Computed values

NbRhP (space group Pnma) | PBE | average volume per atom: 14 Å³ per atom
NiPt₆Si (space group Fm3̄m) | r2SCAN | average volume per atom: 14 Å³ per atom
Cs₂RbGdCl₆ (space group P2₁/c) | r2SCAN+rVV10 (remark: the crystal is unstable) | energy change on hydrolysis to give HCl: 0.00 eV per H₂O
HgPt₃O₆ (space group Cmmm) | HSE06 | calculated band gap: 1.1 eV